When a dilute solid solution of arsenic in C15 TiCr₂ is calculated with DFT-r2SCAN, the enthalpy of solution of As substituting for Ti is 0.77 eV, the ΔH_sol(As on Ti site) at saturation is 3.72 eV and the As_Ti defect relaxation volume ΔV_rel is -3.1 Å³.